First-principles data

compound  symmetry  theory  formation energy per atom [eV atom⁻¹]
Ge2Mo5Ru  P-4m2, #115  r²SCAN  -0.08